Simulation summary

With PBE, we obtain for hexagonal close-packed Ni (remark: doubtful) a magnetic moment of 0.61 μB per atom. In experiments on Ni (fcc, Fm-3m), the saturation moment per atom is 0.6 μB.